Simulation summary

RPBE ΔSCF on r²SCAN+rVV10 geometries gives an F atom (bonded to Hf, and to Mo of the surface; one of 3 alike) of intact adsorbed HfF4 on clean Mo(110) (coverage 0.89 per nm²) (remark: not checked against measurements) a core-level F 1s binding-energy shift (relative to F bonded to Hf in gaseous HfF4, after adding the adsorbate-free surface's work function) of -3.27 eV. r²SCAN-D4//ωB97X-D3(BJ) predicts that the reaction of Al(CH$_3$)$_2$Cl with SiHCl$_3$ to form Al(SiCl$_3$)(CH$_3$)Cl and CH$_4$ in the gas phase (remark: not checked against measurements) has a reaction enthalpy at 298 K of -4.8 kJ/mol. RPBE gives the O$_{i}$ defect in tetragonal Al$_4$Ca (space group I4/mmm, #139) (remark: not checked against measurements) a formation energy relative to that of O's most stable site (extreme Al-rich limit, where a native defect costs no energy) of 0.00 eV, a formation energy relative to that of O's most stable site (extreme Ca-rich limit, where a native defect costs no energy) of 0.29 eV and a formation energy relative to that of O's most stable site (chemical potentials midway between their two extremes) of 0.00 eV. RPBE predicts that the V$_{Ta}$-Mg$_{Ta}$ associate in bcc Ta (in the lowest form on its migration path) (remark: a rival form or path lies close; the same calculation in PBEsol missed its lab check) has a relaxation volume of -6.1 Å³. r²SCAN with spin–orbit coupling gives tetragonal NiRhP (space group P4/nmm, #129) (r2SCAN structure) a product ρλ of resistivity and mean free path (constant mean free path, along a) of 30.1 ×10⁻¹⁶ Ω m², a product ρλ of resistivity and mean free path (constant mean free path, along c) of 34.5 ×10⁻¹⁶ Ω m² and a product ρλ of resistivity and mean free path (constant mean free path, from the conductivity's mean over directions) of 31.5 ×10⁻¹⁶ Ω m². r²SCAN ΔSCF on r²SCAN+rVV10 geometries predicts that a surface Ti atom (bonded to 5 N, and to S of the adsorbate; 0.1 Å below the adsorbate-free surface's top heavy atom) beside intact adsorbed HexSH on clean TiN(100) (coverage 0.86 per nm²) (remark: its lab check passed, but had no case like this) has a core-level Ti 2p3/2 binding-energy shift (relative to the substrate's own line) of 0.08 eV, an initial-state part of the Ti 2p3/2 shift (relative to the substrate's own line) of 0.15 eV and a final-state (screening) part of the Ti 2p3/2 shift (relative to the substrate's own line) of -0.07 eV. r2SCAN predicts that hexagonal Li$_2$ZnGe (space group P6$_3$/mmc, #194) has a lattice constant a of 4.256 Å and a lattice constant c of 8.252 Å. ωB97X-D3(BJ) gives gaseous ScCl3(OH2)⁻ (doublet, anion of: aquatrichloroscandium) a shortest Sc-Cl distance (center to ligand) of 2.405 Å, a longest Sc-Cl distance (center to ligand) of 2.473 Å, a Sc-O distance of 2.400 Å, a smallest Cl-Sc-Cl angle of 114 degrees, a largest Cl-Sc-Cl angle of 126 degrees and a smallest Cl-Sc-O angle of 77 degrees. rev-vdW-DF2 gives the reaction SiCl4* → SiCl3* + Cl* on Si-terminated NbSi2(10-12) (remark: not checked against measurements) a reaction energy (each species adsorbed separately) of -1.19 eV. RPBE on rescaled r²SCAN geometries gives a free-standing (100) slab, 0.96 nm thick, of cubic Ir (space group Fm$\bar{3}$m, #225) (5 atomic layers) (remark: this method missed its lab check on elements' work functions) a work function of 5.41 eV. LC-ωPBE-D3(BJ)/SMD//B3LYP-D4 predicts that the aqueous cleavage of the Ge-Ge bond of GeH2F-GeH3 (a cluster model of germanium) by F⁻ (3 further explicit waters, etchant at 1 mol/L, an alternative to the lowest path found, associative path) (remark: this method missed its lab check; rough, as a constrained structure stands in for a saddle; ωB97M-V's barriers for Ge and SiGe are far above those from measured etch rates) has a Gibbs energy barrier at 25 °C (largest rise from the reactants or any minimum reached first) of 152.3 kJ/mol. HSE06 gives t-HfO$_2$ (space group P42/nmc) co-doped with 6.25% Al and 6.25% Y on cation sites plus 3.12% compensating V_O per O site (stress-free, one quasi-random Hf28Al2Y2O62 cell) (remark: not checked against measurements; the tetragonal cell is distorted, and is tetragonal only on average) a theoretical band gap (counting any defect levels) of 5.93 eV. r²SCAN ΔSCF on HSE06 geometries gives an O atom (bonded to 2 Ge at 1.74 Å with an angle of 125°; 5.1 Å into the amorphous GeO2 from the interface) in a stack of GeO$_2$/Ge(110) interface (remark: atoms' shifts narrowly missed their lab check; one small model of the interface) a core-level O 1s binding-energy shift (relative to the mean line inside the amorphous GeO2) of 0.10 eV. ωB97M-V/SMD//B3LYP-D4 predicts that the aqueous cleavage of the Ta-O bond of TaO(OH)2-OTaO(OH)2 (a cluster model of Ta2O5) by H3PO4 (3 further explicit waters, etchant at 1 mol/L, a path on which the metal first binds the new group) (remark: this method missed its lab check; the metal has fewer neighbors than in many solids, so may react far more easily than its film; the metal may hold too few waters; ωB97M-V's barriers on metals are below measured ones; forms with a further bridge, which can be much lower, were left out) has a gas-phase electronic part of the Gibbs energy barrier at 25 °C of 38.6 kJ/mol, a continuum solvation part of the Gibbs energy barrier at 25 °C of 9.2 kJ/mol, a zero-point part of the Gibbs energy barrier at 25 °C of 5.8 kJ/mol, a thermal enthalpy part of the Gibbs energy barrier at 25 °C of -3.6 kJ/mol and an entropic (-TΔS) part of the Gibbs energy barrier at 25 °C of 6.6 kJ/mol. PBEsol predicts that m-phase Hf$_{0.5}$Zr$_{0.5}$O$_2$ (P21/c) with a germanium content of 6.25% of all cations (clamped to the polar phase's (001) plane at +1% biaxial strain, in its own lowest orientation, one quasi-random Hf15Zr15Ge2O64 cell) (remark: not checked against measurements) has a theoretical band gap (counting any defect levels) of 3.55 eV. r2SCAN gives a Ga atom (bonded to 4 O; 3.96 Å from the defect) at interstitial H (charge -1; as H on metal; nearest metals In at 1.7 Å, In at 2.1 Å, In at 3.1 Å, In at 3.5 Å and Ga at 4.0 Å) in amorphous In-Ga-Zn-O (In:Ga:Zn = 3:1:1) (remark: such values missed their lab check; a learned potential made the glass; usually not the lowest form at this charge; includes a lasting rearrangement of the glass; the sign means little, as η is near 1) a quadrupole coupling C_Q of ⁷¹Ga of 15.0 MHz and a field-gradient asymmetry η of 0.94. rev-vdW-DF2 gives SiH$_2$I adsorbed on tetragonal MoSi$_2$(110) with mixed Mo/Si termination (remark: some starts fell apart, so it may be short-lived) a shortest bond from adsorbate Si to surface Mo of 2.51 Å, a shortest bond from adsorbate I to surface Mo of 2.91 Å, a Si-H bond length within the adsorbate of 1.51 Å and a Si-I bond length within the adsorbate of 2.81 Å. one-shot HSE06 on r²SCAN+rVV10 orbitals and geometries predicts that a free-standing (010) film of 12 cation layers cut from monoclinic (P21/c) HfO2 (bare) (remark: not checked against measurements) has a surface energy (mean of both faces) of 1.46 J/m² and an energy relative to the bulk monoclinic (P21/c) phase of 199.6 meV per cation. r²SCAN ΔSCF predicts that an In atom (neighbours O at 2.09, 2.11, 2.12, 2.18 and 2.24 Å; nearest metal Zn at 2.83 Å) in amorphous In-Zn oxide (In:Zn = 1:2) (defect-free, quenched sample 1) (remark: not checked against measurements; a learned potential made the glass) has a core-level In 3d binding-energy shift (relative to its element's mean in the defect-free film) of -0.20 eV. r²SCAN+rVV10 predicts that wurtzite GaN co-doped with Mg (12.5% of cation sites) and Hf (12.5% of cation sites) (stress-free, one quasi-random Ga36Mg6Hf6N48 cell) (remark: this method missed its lab check) has an optical permittivity perpendicular to c of 5.53 and an optical permittivity along c of 5.77. ωB97M-V/SMD//B3LYP-D4 with no outer waters predicts that the monocation [MgCl(H$_2$O)$_5$]⁺ in water solution (octahedral, singlet) has a Wiberg bond order from Mg to Cl of 0.17, a lowest Wiberg bond order from Mg to water of 0.08 and a highest Wiberg bond order from Mg to water of 0.09. HSE06 on r²SCAN geometries gives an O atom (bonded to 2 In, 1 Ga and 1 Zn; 3.52 Å from the defect) at interstitial H (charge +1; as a hydroxyl; nearest metals Ga at 2.5 Å, In at 2.8 Å, In at 2.9 Å, In at 3.0 Å and In at 3.0 Å) in amorphous InGaZnO4 of low density (4.75 g/cm³) (remark: such values missed their lab check; a learned potential made the glass; includes a lasting rearrangement of the glass) a quadrupole coupling C_Q of ¹⁷O of -1.02 MHz. HSE06-D3(BJ)//r²SCAN+rVV10 gives the reaction MoF6 → MoF5* + F* on clean a-Al$_2$O$_3$ surface (1.11 nm² cell) (remark: not checked against measurements; one patch of a glass that a learned potential made) a reaction energy (from the separated reactants to the adsorbed products) of -2.58 eV. r2SCAN predicts that Y5Pd2In4 (space group Pbam) (axes c < a < b) has a lattice constant a of 8.064 Å, a lattice constant b of 18.218 Å and a lattice constant c of 3.652 Å.